Computed values

Within PBEsol, Zr2CoSi2 (zirconium cobalt silicide) (Immm) is found to have a DOS near E_F (about ±0.2 eV) of 0.601 states/eV per atom, a Hill-averaged shear modulus G_H of 114.3 GPa, a polycrystalline Young's modulus (Hill) of 280.7 GPa, a Poisson's ratio (Voigt–Reuss–Hill average) of 0.228, an isotropic aggregate V_P of 7.137 km/s and a transverse sound velocity v_t of the polycrystalline aggregate of 4.238 km/s.
Within HSE06, C15 LaMg2 (Fd-3m) is found to have a DOS near E_F (about ±0.2 eV) of 0.723 states/eV per atom.
Within r2SCAN, HfN (hafnium(III) nitride) (P6_3/mmc) (constrained to the NbN lattice) is found to have a DOS near E_F (about ±0.2 eV) of 0.296 states/eV per atom and an avg. Fermi velocity v_F of 5.579 10⁵ m/s.
NbPt2Se4Te2 (C2/m) was studied in rVV10, where its DOS near E_F (about ±0.2 eV) equals 0.824 states/eV per atom, its Hill-averaged shear modulus G_H equals 11.85 GPa, its polycrystalline Young's modulus (Hill) equals 32.30 GPa and its Poisson's ratio (Voigt–Reuss–Hill average) equals 0.362.
Mn2B2Si (Cmmm) was studied in WC, where its DOS near E_F (about ±0.2 eV) equals 0.470 states/eV per atom.
delafossite PdCoO2 (R-3m) (+0.8% biaxial strain in the (10-10) plane) was studied in OFR2, where its DOS near E_F (about ±0.2 eV) equals 0.158 states/eV per atom and its avg. Fermi velocity v_F equals 5.392 10⁵ m/s.
the Nb-Co-Mo compound NbCoMo4 (Cmm2) ((001) biaxial strain, ε = +0.8%) was studied in rVV10, where its DOS near E_F (about ±0.2 eV) equals 0.780 states/eV per atom.
GeSiCSn (P3m1) was studied in SCAN+rVV10, where its DOS near E_F (about ±0.2 eV) equals 0.039 states/eV per atom.